DFT results

Task: estimate the DFT (r2SCAN) result for TiInBi (Fddd).
Answer: cell volume per atom 23.8 A^3/atom

Task: estimate the DFT (r2SCAN) result for La6RuPd2 (P2_1/c).
Answer: cell volume per atom 31.3 A^3/atom

Q: What does DFT (r2SCAN) give for CaFe2Ge3 (Cmcm)?
A: The cell volume per atom is 16.8 A^3/atom.

Q: What does DFT (r2SCAN) give for Ca2Ni4GeP3 (P-4m2)?
A: The cell volume per atom is 14.6 A^3/atom.

Q: What does DFT (r2SCAN) give for Cu3NiSe4 (P-43m)?
A: The cell volume per atom is 20.5 A^3/atom.

Q: What does r2SCAN+U give for AgCrPuO6 (P-31c)?
A: The cell volume per atom is 12.5 A^3/atom.

Task: estimate the r2SCAN+U result for FeTiSbO6 (P-31c).
Answer: cell volume per atom 10.8 A^3/atom

Q: What does DFT (r2SCAN) give for ZrTi2Ru3 (P4/mmm)?
A: The cell volume per atom is 15.4 A^3/atom.

Q: What does DFT (r2SCAN) give for Sr13Al14 (C2/m)?
A: The cell volume per atom is 29.9 A^3/atom.

Q: What does r2SCAN+U give for perovskite CrPuO3?
A: The cell volume per atom is 11.5 A^3/atom.

Task: estimate the DFT (r2SCAN) result for Re4Si7 (Cm).
Answer: cell volume per atom 13.7 A^3/atom

Task: estimate the DFT (r2SCAN) result for VCuAu (P4/nmm).
Answer: cell volume per atom 14.3 A^3/atom

Q: What does DFT (r2SCAN) give for PbCuP2O7 (P2_1/c)?
A: The cell volume per atom is 12.7 A^3/atom.

Task: estimate the r2SCAN+rVV10 result for cubic antiperovskite Sr3AsN.
Answer: cell volume per atom 26.0 A^3/atom

Q: What does r2SCAN+U give for CsCuCrF6 (Imma)?
A: The cell volume per atom is 15.3 A^3/atom.

Task: estimate the r2SCAN+rVV10 result for Sn3Br5F (C2/m).
Answer: cell volume per atom 32.0 A^3/atom

Q: What does DFT (r2SCAN) give for NiTi2Te4 (C2/m)?
A: The cell volume per atom is 23.3 A^3/atom.

Task: estimate the r2SCAN+rVV10 result for AlSnBrCl4 (C2/m).
Answer: cell volume per atom 32.5 A^3/atom

Q: What does r2SCAN+U give for Tl2PbNp3O12 (C2/m)?
A: The cell volume per atom is 17.1 A^3/atom.

Task: estimate the DFT (r2SCAN) result for AgBi2F11 (Ibam).
Answer: cell volume per atom 15.7 A^3/atom

Q: What does DFT (r2SCAN) give for Y3Cu4Sn2Si2 (Immm)?
A: The cell volume per atom is 18.6 A^3/atom.

Task: estimate the DFT (r2SCAN) result for Ba3Au2Sn7 (Cmmm).
Answer: cell volume per atom 30.0 A^3/atom

Q: What does DFT (r2SCAN) give for Rb2PaNpO6 (P4/mmm)?
A: The cell volume per atom is 16.4 A^3/atom.

Q: What does DFT (r2SCAN) give for AgTi2S4 (Fd-3m)?
A: The cell volume per atom is 19.6 A^3/atom.